Simulation summary

Compound  Symmetry  Case  Functional  Calculated smallest direct gap [eV]
Al1 H1 Si1 Sr1  -  (11-20) film, ≈8 Å thick, H → Cl substitution at the outermost H sites  rev-vdW-DF2  0.995
As1 F5 Fr2 O1  I4mm  (100) slab, thickness t = 12.7 Å  HSE06 hybrid DFT  5.052